DFT results

formula & space group & case & method & remark & result \\
\hline
InGaZnO$_4$ & P2/m, monoclinic & H-W pair (H$_{i}$–W$_{In}$), cation-ordered model, 6-fold O-coordinated In site, mean neighbour distance 2.19 Å, spin moment 1 μB at charge +3 and 2 μB at charge +2 & r²SCAN & the pair isn't bound at some charges; from an extrapolated curve; such values missed their lab check & structural relaxation energy of the q = +2 state from the atomic positions of the q = +3 state 0.67 eV; Huang–Rhys factor in charge state +2, starting from the geometry of charge state +3 15 \\
diamond cubic Si & Fd$\bar{3}$m, cubic & Co at a substitutional site (CoSi), μ$_{tot}$(q = 0) = 1 μB, μ$_{tot}$(q = -1) = 2 μB & DD-r2SCAN & may be a broken-symmetry spin state; such values missed their lab check & structural relaxation energy of the q = 0 state from the atomic positions of the q = -1 state 0.12 eV; Huang–Rhys factor in charge state 0, starting from the geometry of charge state -1 5.9; effective phonon frequency ħΩ for charge state 0 in the 0/-1 configuration coordinate diagram 20 meV; structural relaxation energy of the q = -1 state from the atomic positions of the q = 0 state 0.12 eV; Huang–Rhys factor in charge state -1, starting from the geometry of charge state 0 6.2; effective phonon frequency ħΩ for charge state -1 in the 0/-1 configuration coordinate diagram 19 meV \\